First-principles data

PBE0-D3(BJ) predicts that gaseous GeMeCl3 has a r(Ge-C) between the central atom and the ligand of 1.919 Å, a r(Ge-Cl) between the central atom and the ligand of 2.133 Å, a q(Ge) of the central atom, IAO of 1.06 e and a net atomic charge of the central germanium atom by Bader partitioning of 1.87 e.
ωB97X-D3(BJ) gives gaseous GeMe2(OMe)2⁺ (doublet, cation of: dimethoxydimethylgermane) a central atom–ligand distance d(Ge–C) of 1.915 Å, a shortest central atom–ligand distance d(Ge–O) of 1.739 Å, a longest Ge–O distance from the central atom to a ligand of 2.016 Å, a C–Ge–C valence angle of 125 deg, a smallest angle subtended at germanium by its carbon and oxygen neighbours of 98 deg and a largest angle subtended at Ge by C and O of 117 deg.
ωB97X-D3(BJ) predicts that gaseous Ge(vinyl)2 (name: divinylgermanium) has a central atom–ligand distance d(Ge–C) of 1.965 Å and a C–Ge–C valence angle of 98 deg.
ωB97X-D3(BJ) predicts that gaseous GeMeF3⁻ (doublet, anion of: trifluoro(methyl)germane) has a Ge-C internuclear distance of 1.975 Å, a shortest central atom–ligand distance d(Ge–F) of 1.788 Å, a longest Ge–F distance from the central atom to a ligand of 1.879 Å, a smallest angle subtended at germanium by its carbon and fluorine neighbours of 96 deg, a largest angle subtended at Ge by C and F of 103 deg and a smallest F–Ge–F bond angle of 93 deg.
ωB97X-D3(BJ) predicts that gaseous GeMe3(NMe2) (name: (dimethylamino)trimethylgermane) has a central atom–ligand distance d(Ge–C) of 1.948 Å, a Ge-N internuclear distance of 1.854 Å, a smallest C–Ge–C bond angle of 110 deg, a maximum C–Ge–C valence angle of 111 deg, a smallest angle subtended at germanium by its carbon and nitrogen neighbours of 108 deg and a largest angle subtended at Ge by C and N of 111 deg.
ωB97X-D3(BJ) predicts that gaseous GeMe3(OtBu) (name: (tert-butoxy)trimethylgermane) has a central atom–ligand distance d(Ge–C) of 1.950 Å, a Ge-O internuclear distance of 1.790 Å, a C–Ge–C valence angle of 111 deg, a smallest angle subtended at germanium by its carbon and oxygen neighbours of 102 deg and a largest angle subtended at Ge by C and O of 113 deg.
ωB97X-D3(BJ) gives gaseous GeMe(SiH3)⁻ (doublet, anion of: methyl(silyl)germanium) a Ge-C internuclear distance of 2.055 Å, a Ge-Si internuclear distance of 2.408 Å and a θ(C–Ge–Si) of 92 deg.
ωB97X-D3(BJ) predicts that gaseous GeEtCl2⁺ (singlet, cation of: dichloro(ethyl)germanium) has a central atom–ligand distance d(Ge–C) of 1.923 Å, a central atom–ligand distance d(Ge–Cl) of 2.056 Å, a θ(C–Ge–Cl) of 123 deg and a Cl–Ge–Cl valence angle of 114 deg.